Calculated properties

Formula	Case	Method	Remark	Result
H-covered Si(110)	neutral Pb atom on Si's site, 1.25 nm² cell	r²SCAN+rVV10	this method missed its lab check	energy change on moving the atom from the sixth layer to the top layer 0.11 eV; 6th-to-2nd-layer segregation energy, negative when segregation is favoured -0.14 eV; segregation energy from the sixth atomic layer to the third atomic layer, negative if favourable -0.04 eV; energy of the atom in the fourth layer relative to the sixth layer -0.02 eV
clean AlN(10-10) surface	neutral Mg atom on Al's site, A = 1.23 nm² per surface cell	rev-vdW-DF2//r²SCAN+rVV10	r2SCAN+rVV10 missed its lab check; a carrier lies partly on the slab's underside; may include the trapping of the dopant's carrier	energy change on moving the atom from the sixth layer to the top layer -1.42 eV; 6th-to-2nd-layer segregation energy, negative when segregation is favoured 0.15 eV; segregation energy from the sixth atomic layer to the third atomic layer, negative if favourable -0.28 eV; energy of the atom in the fourth layer relative to the sixth layer -0.09 eV
clean GaN(10-10) surface	neutral S atom on N's site, A = 1.32 nm² per surface cell	rev-vdW-DF2//r²SCAN+rVV10	r2SCAN+rVV10 missed its lab check; the reference has a trapped carrier, so it depends on that one's depth	energy change on moving the atom from the sixth layer to the top layer -2.62 eV; 6th-to-2nd-layer segregation energy, negative when segregation is favoured -0.75 eV; segregation energy from the sixth atomic layer to the third atomic layer, negative if favourable -0.73 eV; energy of the atom in the fourth layer relative to the sixth layer -0.20 eV
Cl-covered Si(110)	neutral P atom on Si's site, 1.25 nm² cell	r²SCAN+rVV10	this method missed its lab check; includes the strain of a crowded layer	energy change on moving the atom from the sixth layer to the top layer 0.31 eV; 6th-to-2nd-layer segregation energy, negative when segregation is favoured -0.10 eV; segregation energy from the sixth atomic layer to the third atomic layer, negative if favourable 0.00 eV; energy of the atom in the fourth layer relative to the sixth layer -0.03 eV; segregation energy from the sixth atomic layer to the top atomic layer, with that site's Cl gone to the gas as ½ Cl2 (negative if favourable) 0.25 eV